HfV2 [I4122] by r²SCAN → formation energy 0.03 eV per atom
monoclinic Tl2Zr2S5 [C2/c] by r2SCAN+rVV10 → formation energy -1.32 eV per atom
SrRh6GeSb3 [P-6m2] by r²SCAN → formation energy -0.62 eV per atom
monoclinic Pd2ScF8 [C2/m] by r²SCAN → formation energy -2.39 eV per atom
orthorhombic CrRu6Ga5 [Immm] by r²SCAN → formation energy -0.30 eV per atom
La2Rh3PdSn2 [P3m1] by r²SCAN → formation energy -0.79 eV per atom
orthorhombic Gd2YMg3AgAu2 [Amm2] by r²SCAN → formation energy -0.57 eV per atom
orthorhombic Sr2GaSnBi [Pmmn] by r2SCAN+rVV10 → formation energy -0.74 eV per atom
TaSn2 [I4/mcm] by r²SCAN → formation energy 0.04 eV per atom
monoclinic Na2Ca2US6 [C2/m] by r2SCAN+rVV10 → formation energy -1.78 eV per atom
KCu3O(SO4)2Cl [Pnma] by r²SCAN → formation energy -1.32 eV per atom
tetragonal Y5Rh4Zn [P4/mmm] by r²SCAN → formation energy -0.78 eV per atom
ScMg2In3 [P-1] by r²SCAN → formation energy -0.25 eV per atom
rhombohedral Hf2V3W [R-3m] by r²SCAN → formation energy -0.04 eV per atom
tetragonal Mn4Ni15Pd [P4/mmm] by r²SCAN → formation energy -0.15 eV per atom
orthorhombic LaPdZn3 [Cmcm] by r²SCAN → formation energy -0.52 eV per atom
monoclinic Ba2Cu(AsO4)2 [C2/m] by r2SCAN+U → formation energy -2.14 eV per atom
tetragonal LaNiCuGa2 [P4/nmm] by r²SCAN → formation energy -0.52 eV per atom
rhombohedral KLi2BiCl6 [R-3] by r2SCAN+rVV10 → formation energy -1.80 eV per atom
trigonal CeYGa2Br2 [P3m1] by r2SCAN+rVV10 → formation energy -1.42 eV per atom
tetragonal ZrTcSb [I4/mmm] by r²SCAN → formation energy -0.55 eV per atom
monoclinic iodine monochloride (ICl) [P21/c] by r2SCAN+rVV10 → formation energy -0.25 eV per atom; vs lab value: formation enthalpy -35 kJ/mol (monoclinic)
trigonal CsLiNbF6 [P312] by r²SCAN → formation energy -3.24 eV per atom
triclinic Np2Cl8F [P-1] by r2SCAN+rVV10 → formation energy -2.16 eV per atom